Computed values

Formula & Space group & Theory & Remark & Bulk modulus B [GPa] \\
\hline
MgRh2Al & Fm-3m & GGA-PBEsol & - & 173 \\
H6 Ni1 Sr1 & R3̄m, rhombohedral & GGA-PBEsol & - & 41 \\
Al3 As1 P1 Sb1 & C222₁, orthorhombic & PET-OMat-S+D3(BJ) (machine-learned potential) & - & 70 \\
Pt5Rh & P-62m & GGA-PBEsol & - & 284 \\
Br1 Cl1 H2 Na4 O2 & Pm, monoclinic & SevenNet-l3i5 (machine-learned potential) & - & 24 \\
Sc4ZnCd3Sn4 & Imm2 & r²SCAN & doubtful: it relaxed to a cell whose proportions differ from the given one's by over 8% & 66 \\
Pd1 V1 & P4/mmm, tetragonal & PET-OMAD-S (machine-learned potential) & - & 208 \\
Al1 Ca3 & Pm3̄m, cubic & r²SCAN & - & 26 \\